GB diffusion of Ru in the Σ5 (210)[001] symmetric tilt GB of fcc Rh by DFT (PBEsol) (remark: the same calculation in r2SCAN missed its lab check; not relaxed in its magnetic state) -> migration energy of the Ru–vacancy pair on Rh sites along [001] 1.37 eV